First-principles data

CaCu₂Si [P6₃/mmc]
functional: r2SCAN
G: 44 GPa
Young's modulus: 110 GPa

Ti5Al2CN2 [R3m]
functional: r2SCAN
G: 137 GPa
Young's modulus: 326 GPa

Ac₂Al₃Si [Pmm2]
functional: r2SCAN
G: 51 GPa
Young's modulus: 123 GPa

K₄As₂Se₅ [P2₁/c]
functional: r2SCAN
G: 9 GPa
Young's modulus: 23 GPa

PdAsSe [P213]
functional: r2SCAN
G: 40 GPa
Young's modulus: 105 GPa

NbNi [R-3m]
functional: r2SCAN+rVV10
G: 99 GPa
Young's modulus: 257 GPa
experimental value: NbNi (amorphous): Young's modulus = 130 GPa

PdB₁₂S₁₁O₅₄ [P1]
functional: r2SCAN+rVV10
G: 37 GPa
Young's modulus: 84 GPa

Sc₃AsTe₂ [C2/m]
functional: r2SCAN+rVV10
G: 46 GPa
Young's modulus: 115 GPa